FeSnN2 [Pna21, no. 33] by r²SCAN → K0 144 GPa
FeCo3 [P4/mmm, no. 123], (111) surface by r²SCAN → vacuum work function 4.87 eV
nickel silicate hydroxide [P31m, no. 157] by r²SCAN+U → calculated band-gap energy 3.42 eV
TiCrB3 [Cmcm, no. 63] by r²SCAN → shear modulus μ 227 GPa, Young's modulus E 497 GPa